First-principles data

Compound & Symmetry & Method & Remark & Result \\
\hline
trigonal Ba$_{3}$In$_{2}$WO$_{9}$ & P$\bar{3}$m1 & r²SCAN & has imaginary modes & maximum imaginary frequency in the phonon spectrum (given as negative) -60 cm^-1; maximum phonon frequency 824 cm^-1 \\
cubic Ba$_{2}$BiRuO$_{6}$ & Fm$\bar{3}$m & r²SCAN & has imaginary modes & maximum imaginary frequency in the phonon spectrum (given as negative) -87 cm^-1; maximum phonon frequency 709 cm^-1 \\
orthorhombic RbLaSiS$_{4}$ & Pnma & r2SCAN+rVV10 & has imaginary modes & maximum imaginary frequency in the phonon spectrum (given as negative) -41 cm^-1; maximum phonon frequency 588 cm^-1; highest zone-centre LO frequency 588 cm^-1 \\
layered perovskite RbLaNb$_{2}$O$_{7}$ & Imma & r²SCAN & has imaginary modes & maximum imaginary frequency in the phonon spectrum (given as negative) -74 cm^-1; maximum phonon frequency 940 cm^-1 \\
Sr2TiSnO6 & C2/m & r²SCAN & has imaginary modes & maximum imaginary frequency in the phonon spectrum (given as negative) -35 cm^-1; maximum phonon frequency 804 cm^-1 \\
rhombohedral SrPdCl$_{6}$ & R$\bar{3}$m & r2SCAN+rVV10 & has imaginary modes & maximum imaginary frequency in the phonon spectrum (given as negative) -58 cm^-1; maximum phonon frequency 365 cm^-1; highest zone-centre LO frequency 348 cm^-1 \\
rhombohedral Sb$_{2}$TeSe$_{2}$ & R$\bar{3}$m & r2SCAN+rVV10 & has imaginary modes & maximum imaginary frequency in the phonon spectrum (given as negative) -14 cm^-1; maximum phonon frequency 195 cm^-1 \\
cubic Ba$_{4}$CrPa$_{3}$O$_{12}$ & Im$\bar{3}$m & r²SCAN & has imaginary modes & maximum imaginary frequency in the phonon spectrum (given as negative) -135 cm^-1 \\
I-gold(I) bromide & I4$_{1}$/amd & r2SCAN+rVV10 & has imaginary modes & maximum imaginary frequency in the phonon spectrum (given as negative) -15 cm^-1; maximum phonon frequency 244 cm^-1 \\
cubic Cs$_{2}$LiIr(CN)$_{6}$ & Fm$\bar{3}$m & r²SCAN & has imaginary modes & maximum imaginary frequency in the phonon spectrum (given as negative) -49 cm^-1; maximum phonon frequency 2243 cm^-1 \\
KCdZnCl5 & C2/c & r2SCAN+rVV10 & has imaginary modes & maximum imaginary frequency in the phonon spectrum (given as negative) -27 cm^-1; maximum phonon frequency 329 cm^-1 \\
triclinic RbMnCl$_{3}$·2H$_{2}$O & P$\bar{1}$ & r2SCAN+U & has imaginary modes & maximum imaginary frequency in the phonon spectrum (given as negative) -20 cm^-1; maximum phonon frequency 3658 cm^-1; highest zone-centre LO frequency 3658 cm^-1 \\
monoclinic SrAu$_{2}$GeSe$_{2}$S$_{2}$ & C2 & r2SCAN+rVV10 & has imaginary modes & maximum imaginary frequency in the phonon spectrum (given as negative) -37 cm^-1; maximum phonon frequency 376 cm^-1; highest zone-centre LO frequency 376 cm^-1 \\
MgGaVO4 & Imma & r2SCAN+U & has imaginary modes & maximum imaginary frequency in the phonon spectrum (given as negative) -268 cm^-1; maximum phonon frequency 752 cm^-1; highest zone-centre LO frequency 752 cm^-1 \\
orthorhombic rubidium strontium phosphate & Pnma & r²SCAN & has imaginary modes & maximum imaginary frequency in the phonon spectrum (given as negative) -53 cm^-1; maximum phonon frequency 1092 cm^-1; highest zone-centre LO frequency 1092 cm^-1 \\
trigonal SrV$_{2}$SiO$_{8}$ & P$\bar{3}$ & r²SCAN & has imaginary modes & maximum imaginary frequency in the phonon spectrum (given as negative) -48 cm^-1; maximum phonon frequency 1055 cm^-1; highest zone-centre LO frequency 1028 cm^-1 \\